First-principles data

LaNiBi2 (space group P21/m)
functional: r2SCAN
bulk modulus B: 63 GPa